Calculated properties

Crystal, Space group, System, Functional, Reflectance at 589 nm [%], 589 nm refractive index, k (589 nm), 193 nm refractive index, k (193 nm)
MgBi2O6, P42/mnm, +1% biaxial strain in the (001) plane, PBEsol, 22.38, 2.646, 0.585, 2.251, 0.775